Calculated properties

[PBEsol on r2SCAN geometries] Ta2N [P-31m, trigonal], Be solute, rich limits set by the pure elements or spontaneous vacancies, ignoring other compounds (remark: the same calculation in r2SCAN missed its lab check): equilibrium activation energy of diffusion by Ta vacancies, from its most stable site (Ta-rich) = 7.05 eV, equilibrium activation energy of diffusion by Ta vacancies, from its most stable site (N-rich) = 4.11 eV